Simulation summary

Compound; Space group; System; Method; Remark; Result
methylated a-SiO2 slab modeling SiOCH, bearing 2.8 Si-CH3 groups and 1.4 OH groups per nm²; -; reaction O-H* + MoOF4 → O-MoOF3* + HF, 1.45 nm² slab cell, gas phase at 10 Pa; transition-state theory on ωB97M-V//r2SCAN+rVV10; "r2SCAN+rVV10 missed its lab check on sticking probabilities; one patch of a glass that a learned potential made; the slab may have a lower form"; "lg(r_net / s⁻¹) per site, competing pathways excluded, T = 150 °C -1.0; lg(r_net / s⁻¹) per site, competing pathways excluded, T = 250 °C -1.0; lg(r_net / s⁻¹) per site, competing pathways excluded, T = 350 °C -0.9; lg(r_net / s⁻¹) per site, competing pathways excluded, T = 450 °C -0.8"
Nb on W's site beside N on Se's site in free-standing monolayer 2H-WSe2; -; -; dielectric-dependent range-separated hybrid r2SCAN; such values missed their lab check; "ε(-1/0) − Ev 1.06 eV; Ec − ε(-1/0) 1.52 eV; vacuum-referenced (0/-1) charge transition level -4.71 eV; ε(-2/-1) − Ev 2.07 eV; Ec − ε(-2/-1) 0.51 eV; vacuum-referenced (-1/-2) charge transition level -3.70 eV"
m-hafnium oxide; -; fluorine-for-oxygen substitution complexed with a carbon-for-oxygen substitution, global-minimum configuration found for each charge state; DFT-HSE06; "the pair may not be bound; an unsure charge correction; not checked against measurements"; "pressure derivative of the (+4/+2) level position above the valence-band maximum 2 meV/GPa; pressure derivative of the (+4/+2) level depth below the conduction-band minimum -2 meV/GPa"
Y,Sc-codoped polar orthorhombic (Pca2_1) HfO2 with Y on 6.25% and Sc on 6.25% of the cation sites and compensating vacancies on 3.12% of the O sites; -; zero pressure, single Hf28Y2Sc2O62 SQS realization, uniform (no nucleation or domain walls) switching through the tetragonal phase; DFT-r2SCAN; not checked against measurements; "barrier height for polarization switching 47.4 meV per formula unit; energy of the switched state relative to the initial state, with the dopant sites unchanged 17.8 meV per formula unit; spontaneous polarisation along c, taken as half the switched charge 43.7 μC/cm2"
clean Ru(0001); -; "(2,4-dimethylpentadienyl)(ethylcyclopentadienyl)ruthenium adsorbed on a full inhibitor layer of trimethoxy(propyl)silane (bound by Si(nPr)(OMe)3 → SiC6H15O3* + ½ H2; 1.9 per nm²), less one molecule per cell,, 1.57 nm² slab cell, gas phase at 10 Pa"; transition-state theory on r2SCAN+rVV10; "not checked against measurements; with estimated vibrations"; log10 of the equilibrium fractional coverage by the intact molecule at 250 °C, ignoring reactions -0.7
amorphous In-Ga-Zn oxide (In:Ga:Zn = 3:1:1); -; "O atom (bonded to 2 In and 1 Zn; to 2 In, 1 Ga and 1 Zn without the defect; 2.18 Å from the defect) at an O vacancy holding one H (charge +1; as H on metal; the missing O was bonded to 2 In, 1 Ga and 1 Zn; nearest metals Ga at 1.9 Å, In at 2.4 Å, In at 2.5 Å, Zn at 2.6 Å and In at 3.4 Å)"; DFT-r2SCAN; "not checked against measurements; a learned potential made the glass; without the cell's charged background, about 0.2 eV higher per unit of positive charge; with the core hole its sign may differ"; "initial-state chemical shift of the O 1s binding energy from its mean in the defect-free film -0.56 eV; O 1s binding energy shift in the initial-state approximation, relative to the same atom without the defect -0.33 eV"
CH3CHCH* → CH3CCH* + H* on Rh(111); -; -; rev-vdW-DF2; -; "dTS(C-H), breaking bond 1.46 angstrom; rigid-slab imaginary frequency at the first-order saddle point, given as a positive number 640 cm^-1; q_Bader(ads) at the TS -0.21 e; zero-point energy contribution to the forward activation barrier -0.10 eV"
the gas-phase reaction C6H5NH2 + Si(OH)3(Si(OH)3) → SiH(OH)3 + Si(OH)3(NHC6H5); -; "second reactant: a molecular model of an oxygen vacancy, which is an Si-Si bond; surface modeled: silica"; r2SCAN-D4//ωB97X-D3(BJ); not checked against measurements; enthalpy of the singlet transition state relative to the separated reactants at 298 K 107.2 kJ mol⁻¹
zircon-type hafnium silicate; -; hydrogen interstitial complexed with a nitrogen-for-oxygen substitution, charge +1, spin 1/2, about C1 symmetry, nucleus: N with 1 H at 1.03 Å, 1 Si at 1.75 Å and 2 Hf at 2.23 to 2.69 Å, part of the defect and with the most spin; DFT-HSE06; this charge is never the stable one; "isotropic hyperfine parameter A_iso of ¹⁴N 25.2 MHz; b(¹⁴N) in A∥ = a + 2b 38.0 MHz; ¹⁴N NQCC 4.62 MHz; EFG asymmetry parameter η 0.57; spin-up minus spin-down electron count in the atom's Voronoi cell 0.734 electrons; l = 0 projected spin population in the atom's PAW sphere 0.019 electrons"
organosilicate glass (SiCOH) with one methyl group to three Si (modelled as Si30C10O55H30); -; reaction Si-CH3 + HF → Si-F + CH4 of one molecule with one Si-CH3 bond, at one 1.84 Å bond picked as typical, with the attacked Si bonded to 3 O and 1 C, and the leaving C to 3 H and 1 Si at angles of 111°, 111° and 111° to the bond, in the product; r2SCAN+rVV10; the glass is a bond-switching model; "attacked-Si Bader charge 3.28 e; net atomic charge of the molecule's F from Bader analysis -0.85 e"
c-boron nitride; -; nitrogen-site vacancy complexed with a carbon-for-nitrogen substitution, charge +2, atom: C with 4 B at 1.48 to 1.64 Å, part of the defect; r2SCAN ΔSCF; such values missed their lab check; "C 1s XPS chemical shift vs. C on the N site (q = -1) 2.49 eV; C 1s BE shift due to initial-state effects, relative to the C-on-N defect at q = -1 2.69 eV; C 1s XPS shift due to final-state effects (referenced to carbon substituting for nitrogen in the -1 charge state) -0.20 eV"
bare β-Si3N4(0001); -; Al atom (bonded to 3 N of the surface) of reacted AlCl3 (split into Al (on N) and 3 × Cl (on Si)), coverage 0.67 per nm²; r2SCAN+rVV10; "the surface is metastable, as it has a lower form; other products may be lower"; "Al–N(surf) bond length 1.91 angstrom; Δz above the uppermost heavy atom of the adsorbate-free surface 0.0 angstrom"
amorphous In-Ga-Zn oxide (In:Ga:Zn = 1:1:2); -; O atom (neighbours Zn at 1.95 Å (which has 4 O), Zn at 2.04 Å (4 O), In at 2.05 Å (5 O), In at 2.14 Å (6 O)), defect-free, quenched sample 1, 1 eV broadening, energy scale calibrated to ZnO's measured peak; r2SCAN with a full core hole; "not checked against measurements; a learned potential made the glass"; "O K-edge absorption cross section at the 1st of 4 peaks 0.96 Mb; peak absorption cross section at the oxygen K edge (2nd peak out of 4) 0.58 Mb; maximum cross-section of the 3rd of 4 peaks in the O K-edge absorption spectrum 0.85 Mb; O K-edge XAS intensity at the top of peak 4 of 4 (as a cross section) 0.39 Mb"
HCl(ads) on clean Au(111); -; intact molecule, surface coverage 0.86 nm^-2; r2SCAN+rVV10; the real surface's reconstruction is left out; "distortion energy of the surface on adsorption 0.00 eV; energy cost of distorting the adsorbate from its free geometry to its adsorbed geometry 0.01 eV; interaction energy between the distorted adsorbate and distorted surface -0.27 eV; adsorption energy contribution from nonlocal vdW correlation -0.14 eV; zero-point energy change upon adsorption (ΔZPE) 0.01 eV; highest normal-mode wavenumber of the adsorbate in the harmonic approximation 2693 cm^-1"
rock-salt LuTe; Fm-3m; r2SCAN structure; r2SCAN+SOC + Boltzmann transport with a constant relaxation time; "the same calculation in r2SCAN missed its lab check on Hall coefficients for a constant mean free path; without dispersion, so weakly bound layers or chains may lie too far apart; the lattice has imaginary phonons at 295 K in one or more functionals"; low-field Hall coefficient R0 at T = 295 K -2.44 ×10⁻¹⁰ m³/C
4H-silicon carbide; -; niobium-for-silicon substitution, at a cubic (k) Si lattice site, total spin moment 0 μB in the +1 charge state and 1 μB in the 0 charge state; DD-r2SCAN; -; "ε(0/+1) − Ev 2.22 eV; Ec − ε(0/+1) 1.28 eV"
short-circuited W(110)/Pca2_1-Hf0.5Zr0.5O2(001)/W(110) heterostructure; -; t = 8 cation layers, cation-ordered, W (bcc) strained to lattice-match the film, abrupt monodomain model, P = 0 for cubic fluorite, upper interface with La on every outermost cation site and 1/2 V_O per site, P down (away from the upper interface); RPBE on r2SCAN+rVV10 geometries; the same calculation in HSE06 missed its lab check; "electron Schottky barrier height with polarization pointing away from the interface 2.06 eV; electron Schottky barrier height with polarization pointing toward the interface 1.71 eV; p-type SBH (polarization away from the interface) 2.09 eV; Schottky barrier for holes ΦBp (P toward the contact) 2.44 eV"
amorphous mixed oxide of indium, gallium and zinc in the atomic proportions 1:4:1; -; "O atom (bonded to 2 Ga and 1 Zn; 2.87 Å from the defect) at an O vacancy holding one H (charge +1; as H on metal; the missing O was bonded to 3 Ga; nearest metals Ga at 1.8 Å, Ga at 2.3 Å, Ga at 2.8 Å, Ga at 3.0 Å and Ga at 3.1 Å)"; DFT-r2SCAN; "not checked against measurements; a learned potential made the glass; without the cell's charged background, about 0.2 eV higher per unit of positive charge; with the core hole its sign may differ"; "initial-state chemical shift of the O 1s binding energy from its mean in the defect-free film 0.10 eV; O 1s binding energy shift in the initial-state approximation, relative to the same atom without the defect -0.01 eV"
(Co_WV_S) pair in suspended monolayer 2H-WS2; -; -; DFT-HSE06; such sites, shapes and spins missed their lab check; "separation between the Co atom and its closest neighbour, S, for q = -1 2.21 angstrom; Bader charge of Co for the defect in charge state -1 0.56 e; total magnetic moment (spin only) in charge state -2 3 μ_B; separation between the Co atom and its closest neighbour, S, for q = -2 2.30 angstrom; Bader charge of Co for the defect in charge state -2 0.83 e"
dissociation of adsorbed Si3H8 into adsorbed SiH3SiH2 and SiH3 on the Si-terminated TaSi2(10-12) surface; -; -; harmonic transition-state theory on rev-vdW-DF2; "this method missed its lab check on barriers; the barrier may be too low, as DFT didn't follow the whole path; it probably has a faster way to split; an earlier saddle may be higher"; "log10 of the forward rate coefficient in s⁻¹ at 200 °C 13.0; log10 of the forward rate coefficient in s⁻¹ at 300 °C 13.0; log10 of the forward rate coefficient in s⁻¹ at 400 °C 12.8; log10 kb (s⁻¹ per site, unit coverages) at 300 °C 2.5; log10 γ at 300 °C, γ = reaction probability per gas-surface collision 0.0"
bare W(110) surface versus an amorphous Si3N4 surface with 4.3 NH2 per nm² and 4.3 NH per nm²; -; "initial uptake of MoCl5 after the inhibitor 1-hexene (100 Pa; a layer with a one-molecule gap in each cell wherever it stays), p_precursor = 10 Pa"; transition-state theory on r2SCAN+rVV10 (no better than guessing on published processes); "this method missed its lab check on sticking probabilities; first steps on ideal surfaces, not a film's selectivity; one patch of a glass that a learned potential made; the slab has a lower form; this approach missed its lab check on selectivity; uptake on Si3N4 may be too high; uptake on W(110) is rough"; "log10 uptake rate on W(110) minus log10 uptake rate on Si3N4 at 250 °C 0.0; log10 uptake rate on W(110) minus log10 uptake rate on Si3N4 at 400 °C 0.1"
hydrogen-covered silicon (001)-2×1 surface with its in-plane lattice parameter changed by +3.0%; -; "reaction Ge2H6(g) + H* → GeH3* + GeH4(g) (exchange with a surface group; the molecule's Ge atom gives one of its own H atoms to the leaving group, and takes the surface's) at a surface Si atom, 2.51 nm² supercell"; rev-vdW-DF2//r2SCAN+rVV10; not checked against measurements; "pre-reaction adsorption energy, negative when bound -0.38 eV; net reaction energy including product desorption, from separated reactants to separated products -0.17 eV; pre-desorption reaction energy, from separated reactants to adsorbed products -0.32 eV; energy required to desorb the gaseous product 0.15 eV"
O atom occupying an interstitial site at the asymmetric Σ23 (5 -14 3)/(-5 -13 6) interface between bcc Mo grains misoriented by 40.5°; -; site ranked 27 of 86 by stability with a machine-learned interatomic potential (1 = most stable), 0.66 solute atoms/nm²; DFT-r2SCAN; -; "shortest oxygen-molybdenum distance 2.06 angstrom; O solute Bader net charge -1.25 e; oxygen solute atomic volume from Voronoi tessellation 11.2 Å3"
third transition state in the aqueous cleavage of the Si-N bond of Si(NH2)3-NH2 (a cluster model of silicon nitride) by water (helped by H2PO4⁻); -; "3 further explicit waters, etchant at 1 mol/L, associative path; at this point: Si-O forms"; B3LYP-D4/C-PCM; -; "silicon–nitrogen separation along the bond to the leaving group 1.972 angstrom; absolute value of the imaginary frequency 116 cm^-1; silicon–oxygen separation along the forming bond 2.261 angstrom; attack angle relative to the bond to the leaving group 84 deg"
α-Al2O3; R-3c; Cl on O's site next to interstitial H, charge 0, C1 symmetry, local vibrational mode: the highest of 3, an asymmetric Al-H-Al stretch; DFT-r2SCAN; rough, as the stretch pulls hard on its neighbours; "harmonic vibrational frequency 2540 cm^-1; harmonic vibrational frequency (80-site supercell, single k-point) 2506 cm^-1; harmonic vibrational frequency of the deuterated defect (H → D) 1812 cm^-1"
formation of MoCl3 and HCl from MoCl4 and a free H atom via gas-phase abstraction; -; -; r2SCAN-D4//ωB97X-D3(BJ); the same calculation in ωB97M-V missed its lab check on activation energies; 298 K activation enthalpy along the spin-quartet route from the free reactants -16.2 kJ mol⁻¹
acid hydrolysis of the Si–O bond in the low-k organosilicate cluster model Si(CH3)3-OSiH3 by aqueous H3O⁺; -; 3 extra explicit H2O, [etchant] = 1 M, associative alternative to the lowest pathway found; r2SCAN-D4/SMD//B3LYP-D4; "this method missed its lab check; probably too high, as the hydronium must stay beside the bond"; Gibbs free energy of activation ΔG‡ at 25 °C for the greatest climb from the reactants or any previously reached minimum 105.6 kJ mol⁻¹
Y+Ta co-substituted ZrO2 with the tetragonal P42/nmc structure (cation-site fractions: 6.25% Y, 6.25% Ta); -; εxx = εyy = -2% referred to the polar phase's (001) plane, this phase's own lowest-energy orientation, one SQS realization, Zr28Y2Ta2O64; DFT-PBEsol; not checked against measurements; "smallest pseudocubic lattice constant 4.957 angstrom; intermediate pseudocubic lattice parameter 5.155 angstrom; longest pseudocubic lattice parameter 5.187 angstrom"
gas-phase dissociative ionization e⁻ + BEtCl → BEt⁺ (rearranged) + Cl + 2 e⁻; -; -; PBE0-D3(BJ)//ωB97X-D3(BJ); not checked against measurements; Eth (thermochemical, 0 K) 12.57 eV
reaction Ir(EtCp)(chd)* → Ir(cyclo[CH2CHCHCHCHCH])(EtCp)* + H* on Ir(111); -; chd: 1,3-cyclohexadiene; harmonic transition-state theory on RPBE//rev-vdW-DF2; -; "log10 kb (s⁻¹ per site, unit coverages) at 300 °C -0.3; log10 γ at 300 °C, γ = reaction probability per gas-surface collision -10.5"
gas-phase dissociative electron attachment e⁻ + GeMeCl → GeCl⁻ + CH3; -; -; PBE0-D3(BJ)//ωB97X-D3(BJ); not checked against measurements; Eth (thermochemical, 0 K) 1.33 eV
proton bound to O at the 180° domain wall on (100) in tetragonal PbTiO3; -; strained to match SrTiO3 in a and b, defect carrying charge +1 at (0.5, 0.5, 0) in units of the non-polar parent's lattice vectors, sheet density of one defect per 65 Å² of wall, wall translated with a flat profile; HSE06 on r2SCAN+rVV10 geometries; "not checked against measurements; the path didn't fully converge; the true top may be higher; uncorrected for its images' field, which can attract the wall; may not be converged with the cell's length"; "domain-wall step barrier through the defect, easier direction 0.213 eV; Ea for the wall step through the defect, harder direction 0.215 eV; maximum cumulative energy rise as the domain wall passes the defect, easier direction 0.593 eV; overall DW propagation barrier across the defect site (harder direction) 0.595 eV"